| compound | system | functional | remark | shortest Cl_ads–Ti_surf bond distance [Å] |
|---|---|---|---|---|
| TaCl$_5$ on O-terminated TiN(111), with 1 ML O in the next-layer N sites and 1/3 of the O atoms capped by H | molecular adsorption, coverage 1.08 nm⁻² | vdW-DF2 | an idealized termination; a bond of the surface opens | 2.44 |